DFT (r2SCAN) gives tetragonal MnGe₂ (I4/mcm) a modulus of rigidity (G) of 66 GPa and a Young's modulus E of 158 GPa.

DFT (r2SCAN) predicts that tetragonal BaTiN₂ (P4/nmm) has a compression modulus of 111 GPa.

DFT (r2SCAN) gives the orthorhombic Ba₂MgCu₂ (011) surface (Immm) a surface energy of 0.42 J/m^2.

r²SCAN0 predicts that cubic Hf₇ZrSn₈F₄₈ (Fm-3m) has a density of 3.91 g/cc and a formation energy ΔEcp relative to the most competing phases of 84 meV atom⁻¹.

vdW-DF3-opt2 gives triclinic TlSeS₂ (P1) a mean atomic volume of 27.9 Å³ per atom.

DFT (r2SCAN) predicts that tetragonal VRu₄Si₃ (P4/mmm) has an enthalpy of formation of -0.64 eV per atom.

HSEsol gives monoclinic Be₂Si₂AsP₃ (C2) an enthalpy of formation of -0.41 eV per atom.

r²SCANh gives monoclinic Lu₆In₅SbO₁₈ (Cm) a magnetic moment per atom of 0.00 Bohr magnetons per atom.